DFT results

According to r2SCAN+rVV10, Ca5Al2Bi6 (space group Pbam) has an elastic constant C$_{44}$ of 24.2 GPa, an elastic constant C$_{55}$ of 24.2 GPa and an elastic constant C$_{66}$ of 24.3 GPa.

According to r2SCAN, ScZr$_2$Ag (space group Pmma, orthorhombic) has an elastic constant C$_{44}$ of 42.6 GPa, an elastic constant C$_{55}$ of 16.6 GPa and an elastic constant C$_{66}$ of 31.7 GPa.

According to r2SCAN, Ir$_5$Zn (space group P4/mmm, tetragonal) has an elastic constant C$_{11}$ of 597 GPa, an elastic constant C$_{12}$ of 153 GPa, an elastic constant C$_{13}$ of 209 GPa, an elastic constant C$_{33}$ of 417 GPa, an elastic constant C$_{44}$ of 152 GPa and an elastic constant C$_{66}$ of 160 GPa.

At the r2SCAN level, RbH$_2$PO$_4$·H$_2$O (space group P2$_1$/c, monoclinic) shows an elastic constant C$_{11}$ of 28.6 GPa, an elastic constant C$_{12}$ of 14.3 GPa, an elastic constant C$_{13}$ of 14.3 GPa, an elastic constant C$_{22}$ of 49.4 GPa, an elastic constant C$_{23}$ of 4.3 GPa and an elastic constant C$_{33}$ of 45.0 GPa.

At the r2SCAN level, RbNa$_5$Be$_8$O$_{11}$ (space group P$\bar{1}$, triclinic) shows an elastic constant C$_{24}$ of -2.2 GPa, an elastic constant C$_{25}$ of -3.4 GPa, an elastic constant C$_{26}$ of -2.2 GPa, an elastic constant C$_{34}$ of -7.9 GPa, an elastic constant C$_{35}$ of -4.3 GPa and an elastic constant C$_{36}$ of 2.1 GPa.

According to r2SCAN, CaPd$_3$O$_4$ (space group Pm$\bar{3}$n, cubic) has an elastic constant C$_{11}$ of 292 GPa, an elastic constant C$_{12}$ of 130 GPa and an elastic constant C$_{44}$ of 50.5 GPa.

According to r2SCAN, InNb2O6 (space group C2/m) has an elastic constant C$_{46}$ of 8.8 GPa.

According to r2SCAN+rVV10, Sr$_5$SeS$_4$ (space group C2/m, monoclinic) has an elastic constant C$_{46}$ of -10.1 GPa.

At the r2SCAN+rVV10 level, Ca$_2$YMgTe$_4$ (space group P2/m, monoclinic) shows an elastic constant C$_{11}$ of 84.0 GPa, an elastic constant C$_{12}$ of 27.3 GPa, an elastic constant C$_{13}$ of 35.2 GPa, an elastic constant C$_{22}$ of 86.3 GPa, an elastic constant C$_{23}$ of 34.2 GPa and an elastic constant C$_{33}$ of 74.3 GPa.

At the r2SCAN+rVV10 level, Sr$_2$CeThAs$_4$ (space group P2/m, monoclinic) shows an elastic constant C$_{46}$ of 15.7 GPa.

According to r2SCAN, Ag$_2$HgSiS$_4$ (space group Pmn2$_1$, orthorhombic) has an elastic constant C$_{11}$ of 76.3 GPa, an elastic constant C$_{12}$ of 48.8 GPa, an elastic constant C$_{13}$ of 41.2 GPa, an elastic constant C$_{22}$ of 81.4 GPa, an elastic constant C$_{23}$ of 53.8 GPa and an elastic constant C$_{33}$ of 105 GPa.

According to r2SCAN+rVV10, BaIn$_3$Bi$_4$ (space group C2/m, monoclinic) has an elastic constant C$_{46}$ of 2.0 GPa.

At the r2SCAN+rVV10 level, CuC$_4$ONH$_7$Cl (space group C2/m, monoclinic) shows an elastic constant C$_{46}$ of 3.5 GPa.

At the r2SCAN level, CsV2SbO8 (space group P21/c) shows an elastic constant C$_{44}$ of 7.2 GPa, an elastic constant C$_{55}$ of 28.9 GPa, an elastic constant C$_{66}$ of 17.9 GPa, an elastic constant C$_{15}$ of 6.0 GPa, an elastic constant C$_{25}$ of -0.6 GPa and an elastic constant C$_{35}$ of 6.7 GPa.

According to r2SCAN, NbCoNiPt (space group Pmmm) has an elastic constant C$_{44}$ of 113 GPa, an elastic constant C$_{55}$ of 144 GPa and an elastic constant C$_{66}$ of 152 GPa.

At the r2SCAN level, Y$_2$NiIn (space group P4/mmm, tetragonal) shows an elastic constant C$_{11}$ of 124 GPa, an elastic constant C$_{12}$ of 38.3 GPa, an elastic constant C$_{13}$ of 57.7 GPa, an elastic constant C$_{33}$ of 102 GPa, an elastic constant C$_{44}$ of 36.3 GPa and an elastic constant C$_{66}$ of 32.9 GPa.

According to r2SCAN, Ni$_{12}$GaSn$_3$ (space group P4/mmm, tetragonal) has an elastic constant C$_{11}$ of 275 GPa, an elastic constant C$_{12}$ of 139 GPa, an elastic constant C$_{13}$ of 152 GPa, an elastic constant C$_{33}$ of 263 GPa, an elastic constant C$_{44}$ of 113 GPa and an elastic constant C$_{66}$ of 110 GPa.

At the r2SCAN level, Nb$_2$Fe$_3$Ir (space group R$\bar{3}$m, rhombohedral) shows an elastic constant C$_{11}$ of 295 GPa, an elastic constant C$_{12}$ of 139 GPa, an elastic constant C$_{13}$ of 135 GPa, an elastic constant C$_{33}$ of 361 GPa, an elastic constant C$_{44}$ of 78.4 GPa and an elastic constant C$_{14}$ of 12.9 GPa.

According to r2SCAN, Y$_3$Sc$_4$Ir$_4$ (space group Immm, orthorhombic) has an elastic constant C$_{11}$ of 135 GPa, an elastic constant C$_{12}$ of 96.2 GPa, an elastic constant C$_{13}$ of 95.5 GPa, an elastic constant C$_{22}$ of 143 GPa, an elastic constant C$_{23}$ of 78.6 GPa and an elastic constant C$_{33}$ of 168 GPa.

According to r2SCAN+rVV10, C$_6$H$_{13}$NO$_3$ (space group P$\bar{1}$, triclinic) has an elastic constant C$_{11}$ of 26.7 GPa, an elastic constant C$_{12}$ of 9.2 GPa, an elastic constant C$_{13}$ of 8.4 GPa, an elastic constant C$_{22}$ of 11.6 GPa, an elastic constant C$_{23}$ of 9.4 GPa and an elastic constant C$_{33}$ of 18.2 GPa.

According to r2SCAN+rVV10, C$_4$H$_{12}$Br$_4$CuN$_2$ (space group C2/c, monoclinic) has an elastic constant C$_{46}$ of 1.0 GPa.

According to r2SCAN, VNi3Ga2 (space group P4/mmm) has an elastic constant C$_{11}$ of 230 GPa, an elastic constant C$_{12}$ of 149 GPa, an elastic constant C$_{13}$ of 172 GPa, an elastic constant C$_{33}$ of 192 GPa, an elastic constant C$_{44}$ of 119 GPa and an elastic constant C$_{66}$ of 98.1 GPa.

At the r2SCAN level, LaIr$_3$Si$_2$ (space group Imma, orthorhombic) shows an elastic constant C$_{44}$ of 135 GPa, an elastic constant C$_{55}$ of 90.0 GPa and an elastic constant C$_{66}$ of 86.0 GPa.

According to r2SCAN+rVV10, RaPb2P2 (space group R-3m) has an elastic constant C$_{11}$ of 82.0 GPa, an elastic constant C$_{12}$ of 23.0 GPa, an elastic constant C$_{13}$ of 23.9 GPa, an elastic constant C$_{33}$ of 44.7 GPa, an elastic constant C$_{44}$ of 28.7 GPa and an elastic constant C$_{14}$ of -14.4 GPa.